transition-state theory on rev-vdW-DF2//r²SCAN+rVV10 predicts that the reaction RuCp2 → Ru(C5H5)* + C5H5* (dissociative adsorption) on Ta(110) surface, no adsorbates or surface termination groups (1.23 nm² cell) (remark: r2SCAN+rVV10 missed its lab check on barriers; a higher saddle may lie on the way; the saddle covers only a later part of the step) has a log10 of the rate constant of crossing the barrier in s⁻¹ (from an intermediate, 100 °C) of 8.1, a log10 of the rate constant of crossing the barrier in s⁻¹ (from an intermediate, 200 °C) of 9.2, a log10 of the rate constant of crossing the barrier in s⁻¹ (from an intermediate, 300 °C) of 9.9 and a log10 of the rate constant of crossing the barrier in s⁻¹ (from an intermediate, 400 °C) of 10.4.
HSE06 on r²SCAN geometries predicts that an O atom (bonded to 3 In, 1 Ga and 1 Zn; to 2 In, 1 Ga and 1 Zn without the defect; 3.81 Å from the defect) at interstitial H (charge +1; as a hydroxyl; nearest metals Zn at 2.3 Å, Ga at 2.5 Å, In at 2.6 Å, Zn at 2.8 Å and In at 2.9 Å) in amorphous InGaZnO4 of low density (5.53 g/cm³) (remark: such values missed their lab check; a learned potential made the glass) has a quadrupole coupling C_Q of ¹⁷O of -2.01 MHz.
ωB97X-D3(BJ) gives gaseous i-C4H10⁺ (doublet, cation of: isobutane) a least positive Hirshfeld charge on one CH3 group of 0.20 e, a most positive Hirshfeld charge on one CH3 group of 0.39 e, a Hirshfeld charge on the CH group of 0.20 e, a lowest Hirshfeld spin population on one CH3 group of 0.12, a highest Hirshfeld spin population on one CH3 group of 0.48 and a Hirshfeld spin population on the CH group of 0.29.
r2SCAN meta-GGA predicts that the metal with the most spin at an O vacancy (charge +1) in non-crystalline In–Ga–Zn oxide with [In]:[Ga]:[Zn] = 2:1:1 (remark: not checked against measurements; a learned potential made the glass; this method's Ga and In couplings were 30 to 70% too small in two measured radicals; the isotropic part lacks core polarization; such forms are almost never the stable ones; some sites may ionize in a larger cell) has an isotropic ⁶⁹Ga hyperfine coupling (mean over 5 sites where that is Ga) of 1637 MHz, an isotropic ⁶⁹Ga hyperfine coupling (lowest of 5 sites where that is Ga) of 617 MHz, an isotropic ⁶⁹Ga hyperfine coupling (highest of 5 sites where that is Ga) of 2224 MHz and a scatter (1σ) of the isotropic ⁶⁹Ga hyperfine coupling (over 5 sites where that is Ga) of 603 MHz.